Li<sub>2</sub>BiInS<sub>4</sub> (space group C2/c) / r2SCAN meta-GGA / E<sub>f</sub> -0.94 eV/atom
Sb<sub>2</sub>TeSe<sub>2</sub> (space group R3m) / rev-vdW-DF2 / E<sub>f</sub> -0.22 eV/atom
YScGe<sub>2</sub> (space group Amm2) / r2SCAN meta-GGA / E<sub>f</sub> -0.91 eV/atom
scheelite-type ZrGeO<sub>4</sub> / r2SCAN+rVV10 / E<sub>f</sub> -2.88 eV/atom
ZrSe2S (space group P21/m) / r2SCAN+rVV10 / E<sub>f</sub> -1.33 eV/atom
ScOF (space group Imma) / r2SCAN meta-GGA / E<sub>f</sub> -3.94 eV/atom
CsTa₂O₅F (space group No. 74) / r2SCAN+rVV10 / E<sub>f</sub> -3.09 eV/atom
LiBeSi (space group P4/nmm) / DFT (PBEsol) / E<sub>f</sub> -0.04 eV/atom
WOCl3 (space group Immm) / r2SCAN meta-GGA / E<sub>f</sub> -1.43 eV/atom; vs measured: WOCl3 (phase not stated): formation enthalpy = -694.1 kJ/mol (single crystal)
NbSCl (space group R3m) / r2SCAN+D4 / E<sub>f</sub> -1.46 eV/atom
LiPt<sub>2</sub>In (space group I4/mmm) / r2SCAN meta-GGA / E<sub>f</sub> -0.69 eV/atom
Ti<sub>6</sub>AuIn (space group Fm-3m) / r2SCAN meta-GGA / E<sub>f</sub> -0.23 eV/atom